Computed values

Compound	Space group	Case	Theory	Remark	Result
Si4GeC3	P-43m, No. 215	-	PET-OMAD-S (machine-learned potential)	-	mixing energy relative to SiC and SiGe in the F-43m structure 367.8 meV per atom
InBPAs(11-20) slab	P3m1, No. 156	5.6 Å film	revPBE	-	IP 4.7 eV
Cu3Al4	C2/m, No. 12	-	PET-MAD-S 1.6 (machine-learned potential)	-	B_0 106 GPa
CdInAlO4	R3m	-	PBE	-	B_0 147 GPa
Al8C4SO3	R3m	-	r2SCAN	doubtful: it includes the strain energy of another functional's geometry	mixing energy relative to Al2CO and Al2CS in the R3m structure 49.57 meV per atom
FePtPdNi	Pmmm	Al substituting for Pt, 25% Al	PBEsol	-	N(E) within ~0.4 eV of E_F 0.961 states/eV per atom; spin polarization near the Fermi level -60.21 %; total magnetization of the cell 16.55 μB; maximum atom-resolved spin moment 2.989 μB
YTaC2(11-20) slab	R-3m, No. 166	8.1 Å film	PBE	-	E_vac − E_F 3.4 eV
LiGaSe2	Pna21	Sb substituting for Se (site 1 of 2), 1 in 16	PBEsol	-	lattice parameter a 6.988 angstrom; length of lattice vector b 8.338 angstrom; c-axis length 6.535 angstrom; avg. dopant–NN distance (4 neighbors) 2.756 angstrom; change in cell volume per atom 1.572 %
NaLaO2	I41/amd	(110) surface, 6.8 Å film	PBE+D3	-	E_vac − E_CBM 1.7 eV
GeSiO4	C2221	(110) surface, 5.0 Å film	PBE	-	E_vac − E_CBM 4.4 eV
PbSnSTe(11-20) slab	R3m, No. 160	8.6 Å film	HSE06	-	calculated VBM–CBM gap 1.3 eV
HfZrO4(100) slab	P21, No. 4	10.2 Å film	PBEsol	-	IP 7.3 eV
MgAl7P8	P-4m2, No. 115	far pair	SCAN	doubtful: it includes the strain energy of another functional's geometry	energy of the pair relative to the two isolated defects 0.071 eV
TiSSe	P3m1, No. 156	sheet, 5 layers	PBE+D3(BJ)	-	N(E) within ~0.2 eV of E_F 0.250 states/eV per atom
TaSi2C3	P3m1, No. 156	neutral vacancy on the silicon sublattice (site 2 of 4), 48-atom cell, from the pure elements	PBEsol	-	energy of formation 6.4 eV
MnZnTe2	P-4m2, No. 115	neutral antisite manganese on the zinc sublattice, 32-atom cell	PBEsol	-	total magnetization of the cell 5 μB; maximum atom-resolved spin moment 3.986 μB
Mg6AsP2Br3	R32, No. 155	-	PBEsol	-	B_0 45 GPa
Sr2CuO4	I4/mmm	Ni substituting for Cu, 1 in 5	LDA	-	substitutional energy -1.0 eV
Bi2InSbTe6	Cm, No. 8	neutral antisite tellurium on the bismuth sublattice (site 1 of 2), 30-atom cell, from the pure elements	PET-OMat-S (machine-learned potential)	doubtful: it includes the strain energy of another functional's geometry	energy of formation 0.7 eV
NbMo2WTe8	Pm, No. 6	-	PBE+D3(BJ)	-	N(E) within ~0.4 eV of E_F 0.333 states/eV per atom; mixing energy relative to NbW3Te8 and NbMo3Te8 in the Pm structure -0.818 meV per atom
HfZrGe2O8	I-4	neutral Ge vacancy (site 2 of 2), 24-atom cell, from the pure elements	PBE	-	energy of formation 10.5 eV
InGaAl2S6	Pm, No. 6	-	PBEsol	-	calculated VBM–CBM gap 1.4 eV
LaNiSi(110) slab	I41md, No. 109	5.8 Å film	LDA	-	E_vac − E_F 3.5 eV
LiO4I	I41/a, No. 88	sheet, 4 layers	r2SCAN+D4	-	average electron effective mass 0.75 mₑ